Calculated properties

| Formula | Symmetry | Case | Method | Remark | Result |
|---|---|---|---|---|---|
| ordered InP₀.₇₅Sb₀.₂₅ | P1, #1 | - | DFT (r2SCAN) | - | a-axis lattice constant 4.290 Å; unit cell dimension b 7.429 Å; c 7.432 Å |
| Sc₅Pt₄Ga | P4/mmm, #123 | (110)-oriented surface, 7.0 Å thick | hybrid DFT (HSE06) | - | work function Φ 3.82 eV |
| PdTl₂Cl₆ | Fm3̄m, #225 | (110)-oriented surface, 13.7 Å thick | HSE03 | - | calculated minimum direct band gap 2.165 eV |
| BiIn2SbTe6 | - | sheet | DFT (PBEsol) | doubtful | ionization potential (IP) 4.97 eV |
| CaCoSb₂ | - | (101) film, roughly 8 angstroms thick, using the ordered phase's crystallographic axes, outermost antimony atoms replaced by bismuth | DFT (PBEsol) | - | work function Φ 4.11 eV |
| V₃Mo₂Rh | P4/mmm, #123 | (101)-oriented surface, 5.7 Å thick | hybrid DFT (HSE06) | - | work function Φ 3.69 eV |
| ThFe₂Ge₂ | I4/mmm, #139 | - | DFT (r2SCAN) | - | DOS within ~0.4 eV of E_F 0.694 states/eV per atom |
| Ga6P2As3Sb | Pmm2 | - | DFT (PBEsol) | - | mean atomic volume 22.6 Å³/atom |
| La2Cu2Ga | P4/mbm | (101) surface, 7.0 Å film | DFT (r2SCAN) | - | work function Φ 2.83 eV |
| NbWMo₄ | Cmm2, #35 | (100)-oriented surface, 6.3 Å thick | hybrid DFT (HSE06) | - | calculated band-gap energy 0.00 eV |
| SnHgSe₂ | R3m, #160 | sheet, layer count 1 | DFT (LDA) | - | cleavage energy 0.29 J/m2 |
| Mo₃Ga₄ | Immm, #71 | - | optPBE-vdW | - | calculated band-gap energy 0.00 eV |
| La₂Y₆Ag₃Au | I4mm, #107 | - | MACE-MPA-0 (machine-learned potential) | - | highest Gamma-point phonon wavenumber of the calculated cell 119.7 1/cm; energy of mixing ΔE_mix (reference states: LaY₃Ag₂ and LaY₃Au₂, both in space group P4/mmm) -0.370 meV per atom |
| Pb₂CdTe₃ | Immm, #71 | neutral tellurium on the lead site, 30-atom supercell, referenced to the pure elements | DFT (r2SCAN) | - | E_f 2.04 eV |
| HfTiInN | P3̄m1, #164 | (112̄0)-oriented surface, 7.9 Å thick | hybrid DFT (HSE06) | doubtful: it includes the strain energy of another functional's geometry | γ_surf 1.82 J/m2 |
| TaWMo₃S₁₀ | Cm, #8 | sheet, 2L | r2SCAN+D3(BJ) | - | cleavage energy 0.51 J/m2 |